Task: estimate the vdW-DF2 result for aluminum at the tantalum position (Al_{Ta}) in AlB2-type TaB2 in P6/mmm (5.56% Al substitution).
Answer: DOS within ~0.4 eV of E_F 0.358 states/eV per atom

Task: estimate the HSE06 result for a nanosheet of MoAg2Br6 in R-3 (1-layer-thick film) (remark: doubtful).
Answer: theoretical E_g 0.46 eV

Task: estimate the r2SCAN result for As substituting for Se in YSeF in P-6m2 (25% As).
Answer: theoretical maximum gap around the Fermi energy 1.255 eV and theoretical highest occupied to lowest unoccupied eigenvalue gap 0.000 eV

Q: What does HSE06 give for the (100) surface of Co2CaSi2 in I4/mmm (slab thickness = 11.5 Å)?
A: The work function Φ is 4.01 eV.

Q: What does HSE06 give for the (10-10) surface of Ga2ZnY3 in P-3m1 (slab thickness = 4.3 Å) (remark: doubtful: it includes the strain energy of another functional's geometry)?
A: The specific surface energy is 1.19 J m⁻².

Task: estimate the PBEsol result for the (100) surface of BiRh2La2 in P4/mbm (slab thickness = 11.5 Å).
Answer: specific surface energy 1.09 J m⁻²

Task: estimate the LDA result for Co4FeMn3 in Pmm2.
Answer: theoretical E_g 0.00 eV

Task: estimate the r2SCAN+D3(BJ)-ATM+SOC result for the (010) surface of Ti5TaN6 in C2/m (4.5 Å film) (remark: doubtful: it includes the strain energy of another functional's geometry).
Answer: specific surface energy 3.17 J m⁻²

Q: What does PBEsol give for CaP4 in P21/c?
A: The ΔH_f is -0.49 eV per atom.

Task: estimate the r2SCAN result for the (10-10) surface of Ni3HfGe2 in P63/mmc (slab thickness = 7.0 Å).
Answer: work function Φ 4.67 eV

Task: estimate the LDA result for a neutral manganese antisite on the iron site (Mn_{Fe}) in FeMnSr2O6 in P4/mmm (40-atom simulation cell, with respect to the elemental phases) (remark: doubtful: it includes the strain energy of another functional's geometry).
Answer: defect formation energy -0.99 eV

Q: What does r2SCAN give for a neutral titanium antisite on the hafnium site (Ti_{Hf}) (next to 2 C and 4 N) in ordered Hf1.5Ti0.5CN in P4/mmm (32-atom host supercell)?
A: The mean outward NN displacement Δr around the defect is -0.018 angstrom and the maximum atomic displacement in the host lattice is 0.044 angstrom.